Calculated properties

According to HSE06-D3(BJ)//r²SCAN+rVV10, the reaction O-HfCl3* + OH → O-HfCl2(OH)* + Cl (ligand's substitution by a radical; following O-H* + HfCl4 → O-HfCl3* + HCl; the grafted Hf is bonded to one O and one OH of the surface) on silanol-terminated SiO2(101) in the α-cristobalite structure, α_OH = 4.9 OH/nm² (single silanols only) (1.63 nm² slab cell) (remark: not checked against measurements; an electron probably moves on adsorption; the surface has already gained unpaired spins) has an adsorption energy before reaction (negative if bound) of -1.24 eV. According to r²SCAN+rVV10, Ru(10-10) + 2.2 O/nm² (adsorbed on the bare surface) (lateral cell area of 0.92 nm²) (remark: r2SCAN+rVV10's magnetism here may be an artefact) has a mean Bader charge (added O bonded to 3 Ru) of -0.89 e and a mean O-Ru bond length (added O bonded to 3 Ru) of 2.015 Å. According to DFT (r2SCAN), a Ga atom (neighbours O at 1.81, 1.83 and 1.92 Å; H at 1.65 Å; nearest metal Zn at 3.06 Å; 1.65 Å from the defect) at an O vacancy holding two H (charge +2; as one H on metal and a hydroxyl; the missing O was bonded to 1 In, 1 Ga and 2 Zn; nearest metals Ga at 1.9 Å, Zn at 2.1 Å, Zn at 2.5 Å, In at 2.6 Å and Ga at 3.5 Å) in amorphous InGaZnO4 (cooled at 3 K/ps) (remark: not checked against measurements; a learned potential made the glass; includes a lasting rearrangement of the glass; without the cell's charged background, about 0.2 eV higher per unit of positive charge; with the core hole its sign may differ) has an initial-state Ga 1s binding-energy shift (relative to its element's mean in the defect-free film) of 0.13 eV and an initial-state Ga 1s binding-energy shift (relative to the same atom without the defect) of 0.25 eV. At the hybrid DFT (HSE06) level, arsenic atom replacing selenium in a free-standing InSe monolayer (remark: a charge is only barely stable) shows a highest stable charge of 1 e and a lowest stable charge of -1 e. At the ωB97M-V/SMD//B3LYP-D4 level, the aqueous cleavage of the Si-O bond of Si(CH3)-O at a corner of the cage Si4O6, whose other corners bear H (a cluster model of a low-k organosilicate) by HF2⁻ (with 3 extra explicit water molecules and 1 M etchant, via an associative route) (remark: this method missed its lab check) shows a Gibbs energy of the reactant complex relative to the separated reactants (25 °C) of 31.3 kJ/mol, a Gibbs energy of the first transition state relative to the separated reactants (Si-F forms, 25 °C) of 45.2 kJ/mol, a Gibbs energy of the intermediate relative to the separated reactants (adduct, 25 °C) of 31.1 kJ/mol, a Gibbs energy of the second transition state relative to the separated reactants (Si-O breaks and 2 H transfers, 25 °C) of 38.7 kJ/mol and a Gibbs energy of the product complex relative to the separated reactants (25 °C) of -41.4 kJ/mol. At the rev-vdW-DF2 level, CHC* on Si-terminated Mo3Si(110) shows a shortest bond from adsorbate C to surface Si of 1.88 Å, a shortest bond from adsorbate C to surface Mo of 2.14 Å, a C-C bond length within the adsorbate of 1.43 Å and a C-H bond length within the adsorbate of 1.11 Å. At the hybrid DFT (HSE06) level, an adatom of W on free-standing monolayer 2H-MoS2 (remark: the same atoms are lower as another defect; such values missed their lab check) shows a transition level above valence band (+2/+1) of -0.28 eV, a transition level below conduction band (+2/+1) of 2.50 eV, a transition level relative to the vacuum level (+2/+1) of -6.66 eV, a transition level above valence band (+1/0) of 0.78 eV, a transition level below conduction band (+1/0) of 1.44 eV and a transition level relative to the vacuum level (+1/0) of -5.60 eV. According to r²SCAN + a Boltzmann size-effect model, ScCo2Si2 in I4/mmm, #139 (single-crystalline, (111) top surface, in-plane current with I ⟂ [1-10], specularity parameter p = 0 at all surfaces) (remark: not checked against measurements; its bulk resistivity comes from a calculation that missed its lab check) has a square-wire resistivity at 295 K (5 nm wide) of 26.8 μΩ cm, a square-wire resistivity at 295 K (10 nm wide) of 18.2 μΩ cm and a square-wire resistivity at 295 K (20 nm wide) of 13.8 μΩ cm. At the r²SCAN+rVV10 level, a shorted capacitor of wurtzite Al0.75Sc0.25N (0001) between Zr(0001) electrodes (8 cation planes thick, ordered alloy with zigzag chains of the rarer cation, hcp Zr strained to fit the film, single domain) (remark: not checked against measurements) shows a mean out-of-plane polar cation-anion offset in the bulk of 0.55 Å. At the r²SCAN-D4//ωB97X-D3(BJ) level, the gas-phase dissociative ionization e⁻ + GeH2(NHMe2) → GeH2⁺ (as loosely held pieces) + HNMe2 + 2 e⁻ (remark: not checked against measurements) shows a thermochemical threshold energy at 0 K of 10.22 eV. At the ωB97M-V//ωB97X-D3(BJ) level, gaseous RuO(OH)2 (name: dihydroxooxoruthenium) (remark: not checked against measurements; a ground state's spin is unsure) shows a vertical ionization energy of 9.68 eV, an adiabatic ionization energy of 9.30 eV, a vertical electron affinity of 1.95 eV and an adiabatic electron affinity of 2.15 eV. At the harmonic transition-state theory on RPBE//rev-vdW-DF2 level, the dissociation of adsorbed Al(N(CH3)2)(Me-amd) into Al(N(CH3)2)* and Me-amd* on Al/Rh-terminated RhAl(110) (Me-amd: N,N'-dimethylacetamidinate) shows a log10 of the forward rate constant in s⁻¹ (200 °C) of -1.2, a log10 of the forward rate constant in s⁻¹ (300 °C) of 1.2, a log10 of the forward rate constant in s⁻¹ (400 °C) of 2.8 and a log10 of the backward rate constant in s⁻¹ (300 °C, per site at unit coverages) of 5.5.